First-principles data

When orthorhombic Cu2In2O5 [Pna21, orthorhombic] is calculated with DFT (r2SCAN), the compressive thermal stress along a per unit temperature rise in a fixed cell at 300 K is 2.5 MPa/K, the thermal pressure coefficient along the b axis at 300 K is 2.3 MPa/K and the thermal pressure coefficient along the c axis at 300 K is 2.9 MPa/K.

When B2 NiGa [Pm-3m, cubic] is calculated with DFT (r2SCAN), the plasma frequency is 7.4 eV, the vF,rms is 0.79 ×10⁶ m/s, the D(EF) including both spins is 0.40 per eV per atom, the λep is 0.48, the λtr is 0.57 and the energy below which phonons contribute 50% of the transport coupling constant λtr is 12 meV.

We ran r2SCAN+SOC on monoclinic Ag2Ga2TeSe3 [C2, monoclinic] (remark: The undoped crystal's own electrons and holes change the coefficient by 10 μV/K or more up to 10¹⁸ per cm³ at 900 K, and the second set's often at heavier doping and lower temperature too. Those values hang on the gap, and on giving electrons and holes the same relaxation time. r2SCAN usually makes a gap too narrow. HSE06 gives these bands a gap of 1.29 eV) and found that its intrinsic Seebeck coefficient at 600 K with DOS scattering is -657 uV/K and its intrinsic Seebeck coefficient at 900 K with DOS scattering is -428 uV/K.

We ran DFT (r2SCAN) on Mg5Pt10Si16 [F-43m] and found that its dω/dP of the highest-frequency phonon is 7.1 cm-1/GPa, its Grüneisen parameter of the highest-frequency mode is 2.06, its minimum mode Grüneisen parameter for frequencies at or above 50 cm-1 is 0.39 and its B0 is 141 GPa.

We ran r2SCAN+SOC on electrons in Ba8PtSi2O14 [C2/m] and found that its thermopower at 600 K for a doping level of 1e+18 cm⁻³ is -727 uV/K, its thermopower at 600 K for a doping level of 1e+19 cm⁻³ is -529 uV/K, its thermopower at 600 K for a doping level of 1e+20 cm⁻³ is -329 uV/K and its thermopower at 600 K for a doping level of 1e+21 cm⁻³ is -116 uV/K.

When electron carriers in tetragonal Cd2SnSiP4 [I-4, tetragonal] is calculated with HSE06+SOC, the (PF/τ)_max (300 K) is 11 ×10¹⁰ W/(m K² s), the (PF/τ)_max (600 K) is 38 ×10¹⁰ W/(m K² s) and the (PF/τ)_max (900 K) is 68 ×10¹⁰ W/(m K² s).

We ran DFT (r2SCAN) on LiCaAlN2 [P21/c] (at 600 K) and found that its 50% quantile of the κL-weighted phonon frequency distribution for a 100 nm grain size is 113 1/cm and its 90% quantile of the κL-weighted phonon frequency distribution for a 100 nm grain size is 295 1/cm.

We ran r2SCAN+U on La2CoAlO6 [R-3] and found that its ωLO,max is 719 1/cm.

We ran DFT (r2SCAN) on trigonal LaAlTeO6 [P-31c, trigonal] and found that its average phonon frequency of the La atoms is 120 1/cm, its average phonon frequency of the Al atoms is 417 1/cm, its average phonon frequency of the Te atoms is 266 1/cm and its average phonon frequency of the O atoms is 469 1/cm.

When orthorhombic CsHoCoSe3 [Cmcm, orthorhombic] is calculated with r2SCAN+rVV10, the Cs RMS displacement per axis at 298 K is 0.147 Å, the Ho RMS displacement per axis at 298 K is 0.102 Å, the Co RMS displacement per axis at 298 K is 0.110 Å and the Se RMS displacement per axis at 298 K is 0.106 Å.

We ran DFT (r2SCAN) on BaHf4(PO4)6 [R-3] and found that its u_rms of Ba along c at 298 K is 0.066 Å, its u_rms of Ba perpendicular to c at 298 K is 0.199 Å, its u_rms of Hf along c at 298 K is 0.061 Å, its u_rms of Hf perpendicular to c at 298 K is 0.069 Å, its u_rms of P along c at 298 K is 0.073 Å and its u_rms of P perpendicular to c at 298 K is 0.072 Å.

We ran r2SCAN+rVV10 on monoclinic Cd2Sn2SbP3 [C2, monoclinic] and found that its minimum Sn–P interatomic distance is 2.52 Å, its minimum Cd–P interatomic distance is 2.56 Å and its minimum Sn–Sb interatomic distance is 2.77 Å.

When monoclinic LiCeP4O12 [C2/c, monoclinic] is calculated with r2SCAN+U and HSE06, the centre of the most intense infrared absorption band is 1229 1/cm, the intensity of the strongest IR band is 2817 km/mol, the ΣI_IR is 13866 km/mol and the ωLO,max is 1332 1/cm.

We ran r2SCAN+U+rVV10 on monoclinic K2Mn3Cl8 [C2/m, monoclinic] and found that its minimum Mn–Cl interatomic distance is 2.50 Å and its minimum K–Cl interatomic distance is 3.03 Å.

We ran DFT (r2SCAN) on Ag4SiO4 [P42/n] and found that its ωLO,max is 920 1/cm.

We ran DFT (r2SCAN) on tetragonal ordered Ge0.5Si0.5O2 [I-4, tetragonal] (600 K) and found that its κ_lat (a axis) is 4.7 W/mK, its lattice thermal conductivity along [010] is 4.7 W/mK and its c-axis lattice thermal conductivity is 3.3 W/mK.